1. In$_{3}$CuNi$_{2}$Mg$_{3}$ (space group P-62m, hexagonal): r2SCAN electrons per atom (filled shells, In 5p) 2.9, band centre from the Fermi level (filled shells, In 5p) -3.23 eV
2. ReK$_{5}$O$_{6}$ (space group C2/m, monoclinic): r2SCAN electrons per atom (filled shells, K 3p) 6.0, band centre from the valence band top (filled shells, K 3p) -12.28 eV, electrons per atom (filled shells, Re 5d) 3.8, band centre from the valence band top (filled shells, Re 5d) -4.21 eV, electrons per atom (filled shells, O 2p) 5.0, band centre from the valence band top (filled shells, O 2p) -1.57 eV